Within PET-OMAD-S (machine-learned potential), MoNb4Ta [Cmmm] (+2% uniaxial strain along [100]) is found to have a softest optical mode frequency at q = 0 (negative if unstable) of 107.7 cm⁻¹.
Ca2MgS3 [Immm] was studied in DFT (PBEsol), where its softest optical mode frequency at q = 0 (negative if unstable) equals 107.7 cm⁻¹.